Calculations on the (010) monoclinic ZnGeN$_2$ surface (P2$_1$/c) (12.7 Å slab) with DFT (LDA) (remark: doubtful: it includes the strain energy of another functional's geometry) yield a γ$_{surf}$ of 1.6 J m⁻².
Calculations on the (0001) rhombohedral Mo$_2$As$_2$O surface (R$\bar{3}$m) (6.3 Å slab) with DFT-PBEsol yield a mean density of states in a window of roughly ±0.2 eV centred on E$_F$ of 1.014 states/eV per atom.
Calculations on the (0001) hexagonal Mg$_2$Li surface (P6$_3$/mmc) (22.7 Å slab) with PBE+D3(BJ) yield a work function of 3.9 eV.
Calculations on the (100) surface of Sb2POCl (P4/nmm) (3.9 Å film) with DFT-PBE yield a CBM depth below vacuum of 4.1 eV.
Calculations on the (001) α-Ta surface (11.5 Å slab) with DFT-PBEsol yield a γ$_{surf}$ of 2.8 J m⁻². In the lab, Ta (bcc, Im-3m) shows a mean surface energy of 2.9 J/m² (value for 0 K).
With DFT (r2SCAN), we obtain for cadmium substituting for aluminum in rhombohedral AlNi (R$\bar{3}$m) (1 of 16 replaced) a mean density of states in a window of roughly ±0.4 eV centred on E$_F$ of 0.480 states/eV per atom.
Calculations on monoclinic Zn$_2$SiGeN$_4$ (Pc) with GLLB-SC yield a CBM effective mass of 0.28 m₀.
Calculations on a neutral platinum antisite on the aluminum site in tetragonal Al$_8$CuPtW$_2$ (P4/mmm) (24-atom host supercell, chemical potentials taken from the elemental phases) with DFT-PBEsol yield an E$_{form}$ of 1.0 eV.
Calculations on GeCN2O (Cc) with PBE+D3(BJ) (remark: doubtful) yield a harmonic average of the effective mass of holes over crystal directions of 2.215 m₀.
Calculations on fluorite CaF$_2$ with DFT-PBE (remark: doubtful: it includes the strain energy of another functional's geometry) yield an E$_{form}$ of -4.0 eV atom⁻¹. In experiments on CaF2 (Fm-3m), the formation enthalpy is -1220 kJ/mol (298 K).
With r²SCAN+rVV10, we obtain for a two-dimensional crystal of PtHf$_4$S$_8$TeSe a CBM depth below vacuum of 5.0 eV.
Calculations on the (100) monoclinic Cu$_3$InO$_2$ surface (P2) (4.6 Å slab) with DFT-PBE yield a γ$_{surf}$ of 0.4 J m⁻².
Calculations on tin substituting for arsenic in tetragonal FeLiAs (P4/nmm) (1 of 8 replaced) with DFT-PBE yield a mean density of states in a window of roughly ±0.4 eV centred on E$_F$ of 0.635 states/eV per atom, a spin polarization near the Fermi level of -11.88 %, a total spin moment per cell of 12.63 μB and a max. atomic spin moment m$_s$ of 1.680 μB.
Calculations on cobalt substituting for lithium in tetragonal LiInO (P4/mmm) (25% Co substitution) with DFT-PBEsol (remark: doubtful) yield a mean density of states in a window of roughly ±0.4 eV centred on E$_F$ of 0.433 states/eV per atom and a spin polarization near the Fermi level of -55.13 %.
With DFT (r2SCAN), we obtain for zinc blende CuO a mean density of states in a window of roughly ±0.4 eV centred on E$_F$ of 1.041 states/eV per atom.
Calculations on chromium substituting for manganese in cubic MnS$_2$ (Fd$\bar{3}$m) (25% Cr substitution) with DFT-PBEsol (remark: doubtful) yield a mean density of states in a window of roughly ±0.4 eV centred on E$_F$ of 0.475 states/eV per atom and a total spin moment per cell of 10.44 μB.
With DFT (LDA), we obtain for the (010) orthorhombic Mo$_4$W surface (Fmmm) (8.8 Å slab) a work function of 4.9 eV.
Calculations on the (100) θ-CuAl$_2$ surface (I4/mcm) (11.9 Å slab) with DFT (LDA) yield an average nearest-neighbor distance of 2.461 Å, a geometric slab thickness excluding atomic radii of 10.56 Å and a shortest interatomic distance of 2.373 Å.
Calculations on hafnium substituting for yttrium in cubic Cu$_4$AuY (F$\bar{4}$3m) (1 of 4 replaced) with DFT-PBE yield a lattice parameter a of 7.101 Å, an avg. dopant–NN distance (16 neighbors) of 2.929 Å and a per-atom volume change ΔV/V$_0$ of -1.893 %.
Calculations on In substituting for Nb in SnNbS4 (P3m1) (1 in 4) with DFT (LDA) yield a mean density of states in a window of roughly ±0.4 eV centred on E$_F$ of 0.246 states/eV per atom.
With DFT (r2SCAN), we obtain for the (110) orthorhombic NiPd$_2$Co surface (Pmmm) (4.3 Å slab) a net magnetization of 0.9 Bohr magnetons per atom.
Calculations on a neutral Li interstitial in GeSi11 (C2) (36-atom cell) with DFT-PBE yield a displacement d$_{max}$ of the most displaced host atom of 0.088 Å.
With PET-OMat-S (machine-learned potential), we obtain for a neutral vacant antimony site (site 3 of 3) in a sheet of BiSb$_3$Te$_6$ (20-atom host supercell, chemical potentials taken from the elemental phases) an E$_{form}$ of 1.5 eV.
Calculations on sulfur substituting for nitrogen (site 4 of 4) in monoclinic Sc$_5$YN$_6$ (P2/m) (1 of 12 replaced) with DFT (r2SCAN) yield a lattice parameter a of 5.691 Å, a unit cell dimension b of 3.283 Å, a lattice constant c of 8.017 Å, an avg. dopant–NN distance (6 neighbors) of 2.450 Å and a per-atom volume change ΔV/V$_0$ of 3.948 %.
Calculations on a neutral Be vacancy in KBe2BO3F2 (R32) (36-atom cell) with DFT-PBEsol yield an average outward movement of the atoms coordinating the defect site of -0.035 Å and a displacement d$_{max}$ of the most displaced host atom of 1.076 Å.
With DFT (r2SCAN), we obtain for a neutral vacant oxygen site (next to 1 Nb) in perovskite-type NbRbO$_3$ (Amm2) (supercell size: 30 atoms) a displacement d$_{max}$ of the most displaced host atom of 0.496 Å.
Calculations on cubic Ge$_5$C$_3$ (P$\bar{4}$3m) with DFT (LDA) yield a V/N of 14 Å³/atom.
Calculations on orthorhombic SnSiO$_4$ (C222$_1$) with DFT-PBEsol (remark: without LO-TO splitting) yield a maximum zone-center phonon frequency (no LO-TO splitting) of 1036 cm-1.
Calculations on aluminum substituting for germanium (site 3 of 3) in monoclinic Ge$_3$Si$_3$N$_8$ (Pm) (16.7% Al substitution) with HSE03 yield a theoretical largest energy gap near the Fermi level of 3.732 eV, a theoretical energy gap between occupied and unoccupied states of 0.000 eV and a max. atomic spin moment m$_s$ of 0.258 μB.
Calculations on the (010) monoclinic AlBNAs surface (Cm) (3.9 Å slab) with DFT-PBEsol yield an average nearest-neighbor distance of 1.669 Å, a geometric slab thickness excluding atomic radii of 2.756 Å and a shortest interatomic distance of 1.384 Å.
With PBE+D3(BJ), we obtain for monoclinic ZnCdBe$_2$Te$_2$Se$_2$ (Cm) a theoretical energy gap of 1.4 eV.
With DFT-PBE, we obtain for the (10$\bar{1}$0) NiAs-type PtSb surface (11.0 Å slab) a γ$_{surf}$ of 0.6 J m⁻².